DFT results

NiMg5Nd (Cmcm), H at an interstitial site
functional: DFT (r2SCAN)
remark: 4f moments left out
H–host binding energy for a single guest atom: 0.45 eV
effective volume of one added hydrogen atom: 2.1 Å³
change in total cell magnetisation on addition of one hydrogen atom: 0.00 μ_B